Calculated properties

According to r2SCAN meta-GGA, IrPt3 (space group Pm-3m) (on the lattice of IrRh3) has an average nearest-neighbor distance of 2.694 angstrom and a mean Pt-site bond distance (CN = 12) of 2.694 angstrom.